DFT results

Si2H6(ads) → 2 SiH3(ads) on TaSi2(10-12) (Si-terminated) with a preadsorbed I coverage of 6.5 nm⁻², slab cell with a surface area of 1.53 nm² by optB88-vdW//rev-vdW-DF2 (remark: the same calculation in rev-vdW-DF2 missed its lab check on clean surfaces' barriers; the surface itself rearranges; the layer rearranges into a higher form than its reference, and a lower one may exist; an adsorbed state may be short-lived; the search may have missed a lower arrangement of the layer; no saddle, and the path may rise further) → energy of the proposed path's top above the separately adsorbed products 0.14 eV
the reaction BH3* → BH2* + H* on Ir(211) precovered with 1.6 hfac per nm², 1.82 nm² cell, hfac: hexafluoroacetylacetonate by rev-vdW-DF2 (remark: this method missed its lab check on clean surfaces' barriers; an adsorbed state may be short-lived; no saddle, as the path falls straight to the products; a reactant or product has no intact minimum; further bonds break past the saddle) → energy of the proposed path's top above the separately adsorbed products 0.13 eV